First-principles data

AuAsS [P21] by r2SCAN+rVV10 => ΔE$_f$ 0.05 eV/atom
Ho3Pt4Al7 [C2/m] by r2SCAN => spectral bandwidth of optical hyperbolicity 0.00 eV, C* 6, L* 82, color coordinate a* -1, CIELAB b* 6, lowest principal plasma energy 2.46 eV
Rb$_2$LiAlF$_6$ [Fm-3m] by r2SCAN => ΔE$_f$ -3.45 eV/atom
Ag2InGaSe4 [I-4] by r2SCAN+rVV10, harmonic => lowest wavenumber of the cell-doubling phonons calculated with r2SCAN (negative if imaginary) 20 cm^-1, maximum Γ-point phonon frequency ω$_{max}$ (r²SCAN, no non-analytic term correction) 241 cm^-1, lowest Γ-point optical phonon frequency (r2SCAN, negative if imaginary) 18 cm^-1, average phonon frequency (r2SCAN) 131 cm^-1, vibrational zero-point energy at the r²SCAN level 24.4 meV/atom, first phonon band gap edge ratio from r2SCAN (upper/lower, 1 when there is no gap) 1.04
V$_2$SiC [P6$_3$/mmc] by r2SCAN => magnetic moment 0.00 μB per atom
Ni$_4$Al$_3$Ge [R-3m] by r2SCAN => magnetic moment 0.00 μB per atom
In$_6$Se$_7$ [P2$_1$/m] by r2SCAN => maximum eigenvalue of the hole effective-mass tensor 0.78 m_0, splitting between the top two valence bands at the VBM 0.73 eV, smallest energy separation to the next band among states near the valence band maximum 0.45 eV, energy separation between the VBM and the opposite-spin valence band edge 0.00 eV
CdBe$_2$Se$_3$ [Cmc2$_1$], temperature: 900, bands: hse06, carriers: electrons, doping: 19 by AMSET without the carriers' screening of phonons (r2SCAN's bands fitted to HSE06's, with spin-orbit coupling) => AMSET-calculated electron mobility μ$_e$ at 900 K 27 cm²/Vs, electron drift mobility along the second-best axis at T = 900 K from AMSET 27 cm²/Vs, ratio of POP to total scattering rate for electrons in the pristine crystal at T = 900 K 96 %, 1/τ$_{POP}$ (electrons, pure crystal, 900 K) 169.6 per ps, electron mobility at n = 10¹⁹ cm⁻³ and 900 K (AMSET) 22 cm²/Vs, AMSET n-type conductivity at 900 K for n = 10¹⁹ cm⁻³ 35 S/cm
CaSnO3 [R-3] by r2SCAN => magnetic moment 0.00 μB per atom
Ba$_5$Bi$_3$ [P6$_3$/mcm] by r2SCAN+rVV10 => theoretical direct band gap 0.18 eV
Heusler Ni$_2$MnSb(111) surface by PBEsol => specific surface energy 1.45 J m-2
BaCr$_3$(P$_2$O$_7$)$_2$ [P2$_1$/c] by r2SCAN+U => density ρ 3.75 g/cm^3, energy above the convex hull of competing phases 40 meV/atom
GdTaO4 [P2/c] by HSE06 => phonon mean free path at which the normalized cumulative κ$_L$ reaches 0.5 (BTE with HSE06, T = 300 K) 25.7 nm, HSE06-BTE ratio of four-phonon to total scattering for heat-conducting modes at room temperature 4.7 %
La$_3$AlTe$_6$ [Cmc2$_1$] by HSE06 => theoretical band gap 1.77 eV
Ba2ZnN2 [I4/mmm] by rev-vdW-DF2 => ΔE$_f$ -0.60 eV/atom
Sr6SnO8 [Fm-3m] by HSE06 => magnetic moment 0.00 μB per atom